DFT results

tetragonal germanium oxide, (001) face, 4.3-Å-thick slab | HSE06@PBE | ionization potential 8.28 eV
InN5Sc4 (I4/mmm), (110) face, 4.6-Å-thick slab | DFT (PBE) | ionization potential 3.71 eV
AlInSb2 (R3m), (11-20) face, 9.1-Å-thick slab | DFT (PBE) | ionization potential 4.75 eV
InGa4P5 (Cm), (010) surface, 3.9 Å film | r2SCAN meta-GGA | ionization potential 5.78 eV
Zn2CdHg3Te6 (Cm), (010) surface, 13.4 Å film | r2SCAN meta-GGA | ionization potential 5.35 eV
HfS4Sn (Imma), (110) face, 7.7-Å-thick slab | DFT (PBE) | ionization potential 6.16 eV
S5SeW3, neutral missing tungsten atom (v_W) (next to 5 S and 1 Se) in a sheet, 27-atom simulation cell | DFT (PBEsol) (remark: doubtful) | ionization potential 5.25 eV
cesium iodide (Fm-3m), (001) face, 7.6-Å-thick slab | r2SCAN meta-GGA | ionization potential 5.70 eV [experimental value: CsI (Pm-3m): ionisation energy = 6.4 eV (photoemission threshold)]
GeSSb2Te3 (R3m), sheet, number of layers: 1 | DFT-LDA (remark: doubtful) | ionization potential 5.43 eV
Ge2Si3Sn (Imm2), (010) face, 4.0 Å thick hydrogen-passivated film | HSE06@PBE | ionization potential 5.13 eV
Ge2S5SbSc (P3m1), sheet, number of layers: 1 | r2SCAN meta-GGA (remark: doubtful) | ionization potential 6.57 eV
P, Sb substituting for P in a sheet, under +0.8% of biaxial strain in its plane, 3.12% Sb | r2SCAN meta-GGA (remark: doubtful) | ionization potential 5.15 eV